Computed values

Experimentally, undoped Bi2Se3 (tetradymite, R-3m) has a band gap of 0.27 eV (298 K). rVV10 gives a scandium substitutional on bismuth in rhombohedral bismuth(III) selenide (12.5% Sc doping) a theoretical widest band gap in the vicinity of the Fermi level of 0.662 eV and a theoretical ε(lowest unoccupied) − ε(highest occupied) of 0.662 eV.